Task: estimate the HSE06 result for K4TaSe4F (space group No. 215).
Answer: computed smallest direct band-gap energy Eg,dir 3.50 eV